- cubic Th<sub>3</sub>Ge<sub>2</sub>Se<sub>2</sub> (space group I2<sub>1</sub>3, #199): DFT (r2SCAN) formation energy -1.41 eV/atom